Calculations on Ag2CuTaTe4 (space group P-42m) with HSE yield a theoretical band gap of 1.8 eV.

With HSE, we obtain for As2Rb2Si (space group #72) a theoretical band gap of 1.7 eV.

With r2SCAN+U, we obtain for Mg2Ni3O5 (space group #71) a theoretical band gap of 3.8 eV.

Calculations on K2P2Si (space group #72) with HSE yield a theoretical band gap of 2.0 eV.